First-principles data

[r2SCAN+D3(BJ)] C7H5F2NO (P21, no. 4): distance from F to its farthest first-shell neighbor = 1.345 Å
[r²SCAN] NaLiNb2Te4 (P-3m1): E_form = -0.78 eV per atom
[r²SCAN] Cu1 La3 S7 Zr1 (P63, no. 173), -1.2% (10-10) biaxial strain: orientationally averaged effective hole mass (harmonic average) = 1.504 m0, energy relative to the unstrained structure = 1.833 meV atom⁻¹, half-trace of the in-plane stress tensor (compression negative) = -1.022 GPa
[r²SCAN] SrCu (P63/mmc): volume = 31.1 Å³ per atom
[GGA-PBEsol] Fe5 Ni1 Pt6 (Cmmm, no. 65): E_form = -0.21 eV per atom
[r²SCAN] C1 P5 Ta6 (Amm2, no. 38): volume = 16.8 Å³ per atom
[GGA-PBEsol] C5 Hf1 Ti3 W1 (R3m, no. 160): D(E) averaged from about 0.2 eV below to about 0.2 eV above EF = 0.254 states/eV per atom
[r2SCAN+SOC] P1 Rh1 Ti1 (Pnma, no. 62): calculated bandgap energy = 0.00 eV
[r²SCAN] Al6 As1 Sb5 (Cm, no. 8): average nearest-neighbor distance at the 4-coordinate Sb site = 2.670 Å
[HSE] Ga6 Li1 Ni1 (P4/mmm, no. 123): D(E) averaged from about 0.2 eV below to about 0.2 eV above EF = 0.222 states/eV per atom
[HSE] ScAgCuAl (F-43m): D(E) averaged from about 0.2 eV below to about 0.2 eV above EF = 0.280 states/eV per atom, mean Fermi velocity ⟨vF⟩ = 7.849 10⁵ m/s
[r²SCAN] La5 P4 Sb1 (C2/m, no. 12), +0.5% (001) biaxial strain: D(E) averaged from about 0.2 eV below to about 0.2 eV above EF = 0.090 states/eV per atom